DFT-r2SCAN run on Zr₂TiAgO (#123) finished: net spin moment = 0.0 μB/atom
r²SCAN+U run on Ni2Fe3V(PO4)6 (R3) finished: net spin moment = 0.0 μB/atom
DFT-r2SCAN run on Zr₂MnRu₅B₂ (#127) finished: net spin moment = 0.3 μB/atom
DFT-r2SCAN run on CrNi₂Pt₉ (#123) finished: net spin moment = 0.0 μB/atom
r²SCAN+U run on Li₇PuO₆ (#146) finished: net spin moment = 0.2 μB/atom
r²SCAN+rVV10 run on Y₇P₃ (#186) finished: net spin moment = 0.1 μB/atom
DFT-r2SCAN run on Sc₉Se₂ (#36) finished: net spin moment = 0.0 μB/atom
DFT-r2SCAN run on Fe₂PtCu (#139) finished: net spin moment = 1.6 μB/atom
r²SCAN+rVV10 run on K₃La₂CeTe₆ (#12) finished: net spin moment = 0.1 μB/atom
DFT-r2SCAN run on Mn₃Ga₄ (#12) finished: net spin moment = 0.0 μB/atom
DFT-r2SCAN run on LaCo2AsN (Cmcm) finished: net spin moment = 0.0 μB/atom
DFT-r2SCAN run on KCrOsO₆ (#149) finished: net spin moment = 0.0 μB/atom
DFT-r2SCAN run on V₂CSe (#194) finished: net spin moment = 0.0 μB/atom
DFT-r2SCAN run on VCrP (#46) finished: net spin moment = 0.0 μB/atom
r²SCAN+U run on KPuV2O8 (C2/m) finished: net spin moment = 0.2 μB/atom
DFT-r2SCAN run on KSr₃PtO₆ (#167) finished: net spin moment = 0.1 μB/atom